Calculated properties

[r²SCAN] LaNb3O9 [C2] (remark: signs depend on the cell's orientation): piezo constant e34 = 6.60 C/m2, piezo constant e36 = 0.14 C/m2
[r²SCAN+rVV10 and r²SCAN] ordered AgInSe0.5S1.5 [C2] (remark: signs depend on the cell's orientation): piezo constant e34 = 0.28 C/m2, piezo constant e36 = 0.21 C/m2